DFT results

* Sn-doped Σ5 (001) twist grain boundary in bcc Mo, solute concentration at the boundary of 1 atom/0.99 nm²: GGA-PBEsol (remark: the same calculation in r2SCAN missed its lab check) minimum segregation energy over all sites, relative to a substitutional site in bulk Mo (negative if bound) -0.69 eV